Computed values

r2SCAN meta-GGA gives monoclinic Al2InSc3Y2N8 [Pm, monoclinic] (remark: doubtful: it includes the strain energy of another functional's geometry) an excess enthalpy over a mechanical mixture of R3m YSc2AlN4 and R3m YIn2AlN4 of 11.01 meV per atom.